Computed values

URb<sub>2</sub>Cl<sub>4</sub>F<sub>2</sub> (space group C2/m, #12) | r2SCAN+U | DOS effective mass m<sub>d</sub>* of the conduction band: 19 mₑ | conduction-band effective DOS at 300 K: 2.1e+21 per cm³ | gap to the next-higher conduction band in the same spin channel: 0.00 eV | energy of the opposite-spin conduction band minimum above the CBM: 0.66 eV | effective hole mass: 12 mₑ | DOS effective mass m*<sub>DOS</sub> (holes): 5.7 mₑ
VNiTl<sub>2</sub>F<sub>6</sub> (space group Fm-3m, #225) | r2SCAN+U | DOS effective mass m<sub>d</sub>* of the conduction band: 1.2 mₑ | conduction-band effective DOS at 300 K: 3.3e+19 per cm³ | gap to the next-higher conduction band in the same spin channel: 0.19 eV | energy of the opposite-spin conduction band minimum above the CBM: 0.23 eV | DOS effective mass m*<sub>DOS</sub> (holes): 37 mₑ | effective density of states in the valence band at 300 K: 5.6e+21 per cm³
orthorhombic perovskite NbAgO<sub>3</sub> (space group Pbcm, #57) | r2SCAN | DOS effective mass m<sub>d</sub>* of the conduction band: 2.0 mₑ | conduction-band effective DOS at 300 K: 7.1e+19 per cm³ | energy separation to the next conduction band: 0.00 eV | effective hole mass: 7.0 mₑ | DOS effective mass m*<sub>DOS</sub> (holes): 9.9 mₑ | effective density of states in the valence band at 300 K: 7.8e+20 per cm³
KMn2Cl6 (space group C2/m) | r2SCAN+U+rVV10 | DOS effective mass m<sub>d</sub>* of the conduction band: 5.1 mₑ | conduction-band effective DOS at 300 K: 2.9e+20 per cm³ | energy of the opposite-spin conduction band minimum above the CBM: 3.55 eV | effective hole mass: 13 mₑ | DOS effective mass m*<sub>DOS</sub> (holes): 9.8 mₑ | effective density of states in the valence band at 300 K: 7.7e+20 per cm³
IrCs<sub>2</sub>Cl<sub>4</sub>F<sub>2</sub> (space group C2/m, #12) | r2SCAN+rVV10 | DOS effective mass m<sub>d</sub>* of the conduction band: 12 mₑ | conduction-band effective DOS at 300 K: 1.1e+21 per cm³ | gap to the next-higher conduction band in the same spin channel: 1.82 eV | effective hole mass: 10 mₑ | DOS effective mass m*<sub>DOS</sub> (holes): 6.4 mₑ | effective density of states in the valence band at 300 K: 4e+20 per cm³
PaLa<sub>3</sub>K<sub>3</sub>S<sub>8</sub> (space group R-3m, #166) | r2SCAN+rVV10 | DOS effective mass m<sub>d</sub>* of the conduction band: 0.71 mₑ | conduction-band effective DOS at 300 K: 1.5e+19 per cm³ | gap to the next-higher conduction band in the same spin channel: 0.22 eV | energy of the opposite-spin conduction band minimum above the CBM: 0.08 eV | DOS effective mass m*<sub>DOS</sub> (holes): 9.4 mₑ | effective density of states in the valence band at 300 K: 7.2e+20 per cm³
C16H15N3 (space group P-1) | r2SCAN+rVV10 | DOS effective mass m<sub>d</sub>* of the conduction band: 8.6 mₑ | conduction-band effective DOS at 300 K: 6.3e+20 per cm³ | energy separation to the next conduction band: 0.20 eV | effective hole mass: 3.3 mₑ | DOS effective mass m*<sub>DOS</sub> (holes): 3.7 mₑ | effective density of states in the valence band at 300 K: 1.8e+20 per cm³
Mo3Te2Se4 (space group P3m1) | r2SCAN+rVV10 | DOS effective mass m<sub>d</sub>* of the conduction band: 2.3 mₑ | conduction-band effective DOS at 300 K: 8.5e+19 per cm³ | energy separation to the next conduction band: 0.01 eV | effective hole mass: 1.2 mₑ | DOS effective mass m*<sub>DOS</sub> (holes): 3.2 mₑ | effective density of states in the valence band at 300 K: 1.4e+20 per cm³